DFT results

crystal	space group	theory	remark	excess enthalpy over a mechanical mixture of P3121 CdTe and P3121 CdSe [meV/atom]
Cd6Te5Se	I222	r²SCAN	doubtful: it includes the strain energy of another functional's geometry	6.348
Cd₃TeSe₂	C2	HSE	doubtful: it includes the strain energy of another functional's geometry	12.49